Computed values

[r2SCAN+U] CuRhO3 (copper rhodium oxide) [Cmmm, No. 65]: number of electrons in occupied 3d states per Cu atom = 9.2, barycentre of the filled part of the Cu 3d band referenced to the Fermi energy = -4.17 eV, number of electrons in occupied 4d states per Rh atom = 7.0, barycentre of the filled part of the Rh 4d band referenced to the Fermi energy = -3.05 eV, number of electrons in occupied 2p states per O atom = 4.9, barycentre of the filled part of the O 2p band referenced to the Fermi energy = -4.27 eV
[r2SCAN] SrPdGaGe2 (strontium palladium gallium germanide) [I-4m2, No. 119]: ε1 at 633 nm = 1.2, Im(ε) at 633 nm = 20
[r2SCAN] Gd2Ge2O7 [P-1, No. 2]: mh* (18° from b*) = 6.0 mₑ, effective hole mass along a direction 16° from the a axis = 9.8 mₑ
[r2SCAN] Mg4Ir7Si6 (magnesium iridium silicide) [Im-3m, No. 229]: closest Ir–Si contact distance = 2.48 Å, closest Mg–Ir contact distance = 2.81 Å
[r2SCAN+rVV10] Ca3Au2Sb2 (calcium gold antimonide) [C2/m, No. 12]: cell volume per atom = 26.2 Å^3/atom
[r2SCAN] Sr2GaRhO5 (strontium gallium rhodium oxide) [Cmc2_1, No. 36]: energy above the hull (EAH) = 46 meV/atom, cohesive energy (E_coh) = 5.11 eV per atom, crystallographic density Dx = 6.17 g/cm^3
[r2SCAN+rVV10] Na3CrPu2Te6 [C2/m]: calculated E_gap = 0.05 eV
[r2SCAN] Y5In2O2 (yttrium indium oxide) [Imma, No. 74]: worst-axis resistivity scaling figure of merit ρ0 × λ = 55.4 ×10⁻¹⁶ Ω m²